SrNi2S4 (P21/m), holes by r²SCAN with spin–orbit coupling (remark: The undoped crystal's own electrons and holes change the coefficient by 10 μV/K or more up to 10¹⁹ per cm³ at 600 K and up to 10²⁰ at 900 K, and the second set's often at heavier doping and lower temperature too. Those values, of which some even have their sign reversed, hang on the gap, and on giving electrons and holes the same relaxation time. r2SCAN usually makes a gap too narrow) => maximum PF/τ at 300 K 12 ×10¹⁰ W/(m K² s), maximum PF/τ at 600 K 15 ×10¹⁰ W/(m K² s), maximum PF/τ at 900 K 16 ×10¹⁰ W/(m K² s)